When the (110) surface plane of CuPd2 (I4/mmm, no. 139) (9.6 Å film) is calculated with GGA-PBEsol, the surface energy per unit area is 1.91 J m-2.
When Zn3Cd2Mg3O8 (Cm, no. 8) is calculated with GW (G0W0 from r2SCAN), the calculated maximum bandgap in the neighbourhood of the Fermi energy is 1.915 eV and the calculated energy separation between the highest filled and lowest empty states is 1.915 eV.
We ran GGA-PBEsol on Sn_Mo in MoZrHfN3 (P63mc, no. 186) (1 in 8) and found that its DOS within ~0.4 eV of EF is 0.448 states/eV per atom.
When the (010) surface of CdTe (Pbca) (9.2 Å film) is calculated with HSE, the calculated Eg^dir is 2.407 eV. Experiment gives bulk CdTe (zincblende, F-43m) a band gap of 1.4 eV.
We ran PBEsol+D3 on S_O (site 3 of 4) in Ga4BaO7 (C2/c, no. 15) (1 in 14) (remark: doubtful: it includes the strain energy of another functional's geometry) and found that its substitutional energy is 1.94 eV.
When Sn3MgO4 (C2/m, no. 12) is calculated with rVV10, the average volume per atom is 18.5 A^3/atom.
When a two-dimensional structure of Li2TeCl6 (P-31m, no. 162) (1 layer) is calculated with r2SCAN+D3(BJ), the formation energy is -1.33 eV/atom.
When the (100) surface plane of Al3Ga7 (C2/m, no. 12) (14.8 Å film) is calculated with HSE, the DOS within ~0.2 eV of EF is 0.347 states/eV per atom.
When the (100) surface of Ag2AlBO4 (I-4) (7.2 Å film) is calculated with HSE, the surface energy per unit area is 1.34 J m-2.
We ran r²SCAN on Zn_In in Ga2In4As5Sb (P2, no. 3) (1 in 8) and found that its substitutional energy is 0.52 eV.
We ran rVV10 on a two-dimensional structure of CoCl3 (P-31m, no. 162) (2 layers) and found that its cleavage energy Ecl is 0.28 J m-2.
We ran HSE on Ta3Ti2Si4 (P21/c, no. 14) and found that its formation energy is -0.74 eV/atom.
We ran mBEEF on AgPt2 (P21/m, no. 11) (remark: doubtful: it includes the strain energy of another functional's geometry) and found that its formation energy is 0.04 eV/atom.
When the (10-10) surface of Ti5In (P-62m) (8.7 Å film) is calculated with r2SCAN+SOC, the vacuum work function is 3.10 eV.
When neutral Va_Zn in ZnCu2I4 (P-42m, no. 111) (28-atom cell, from the pure elements) is calculated with r2SCAN+D3(BJ) (remark: doubtful: it includes the strain energy of another functional's geometry), the E_f is 1.90 eV.
When Cd3BeSeTe3 (Cm, no. 8) is calculated with HSE, the formation energy is -0.56 eV/atom.
We ran GGA-PBEsol on the (100) surface plane of Co2Ge (Pnma, no. 62) (9.9 Å film) and found that its vacuum work function is 4.64 eV.
We ran HSE on the (100) surface plane of Ir2Nb2Mg (P4/mbm, no. 127) (15.3 Å film) and found that its vacuum work function is 4.10 eV.
When Ni_Pd in PdBe12 (I4/mmm, no. 139) (1 in 4) is calculated with HSE, the substitutional energy is 1.09 eV.
We ran r²SCAN on TiTa2NbC3 (R3m) and found that its DOS within ~0.4 eV of EF is 0.455 states/eV per atom.
We ran r2SCAN-L on a neutral Sn interstitial in Sc3SnN2 (P63/mmc) (36-atom cell, from the pure elements) (remark: doubtful: it includes the strain energy of another functional's geometry) and found that its E_f is 6.05 eV.
When a (101) thin film of Cu4Ni2Y (about 8 Å thick (on the ordered crystal's own axes), with Ag for the outermost Cu) is calculated with HSE03, the calculated band gap is 0.00 eV.
When InAgTeSe (Pc, no. 7) is calculated with HSE, the theoretical density is 5.715 g/cm³, the mean nearest-neighbor separation is 2.677 Å, the a is 7.296 Å, the lattice parameter b is 7.633 Å, the cell parameter along the c axis is 11.51 Å and the lattice angle β of the conventional cell is 128.9 degrees.
We ran HSE on the (001) surface of SrZn (Pnma) (12.4 Å film) (remark: doubtful: it includes the strain energy of another functional's geometry) and found that its surface energy per unit area is 0.51 J m-2.
When Ta4Co7RuAl4 (P-43m) is calculated with HSE, the calculated band gap is 0.00 eV.
We ran GGA-PBEsol on Ti2NiAl (I4/mmm) and found that its DOS within ~0.2 eV of EF is 1.129 states/eV per atom, its isotropic shear modulus μ (Hill approximation) is 64.01 GPa, its Hill Young's modulus EH is 166.2 GPa, its elastic tensor component C11 is 222.9 GPa, its elastic tensor component C12 is 91.74 GPa and its elastic tensor component C13 is 112.0 GPa.
When the (110) surface plane of Al2CoTa (P4/mmm, no. 123) (6.0 Å film) is calculated with GGA-PBEsol, the net spin moment is 0.15 μB per atom.
When the (11-20) surface of Ni2CuAl2 (P3m1) (4.0 Å film) is calculated with HSE, the vacuum work function is 4.52 eV.
We ran GGA-PBEsol on the (11-20) surface plane of InMg2N (R-3m, no. 166) (4.8 Å film) and found that its DOS within ~0.2 eV of EF is 0.342 states/eV per atom.
When Pd substituting for V in scheelite-type ScVO4 (I41/a) (1 in 4) is calculated with GGA-PBEsol, the net spin magnetisation per cell is 1 Bohr magnetons and the maximum spin magnetic moment on a single atom is 0.255 Bohr magnetons.
We ran MACE-MPA-0 (machine-learned potential) on Y3Ca3P3Te2S (Cm, no. 8) and found that its formation energy is -1.61 eV/atom.
We ran r²SCAN on the (100) surface plane of AuSc3O6 (P-1, no. 2) (12.7 Å film) and found that its valence band maximum below the vacuum level is 5.86 eV.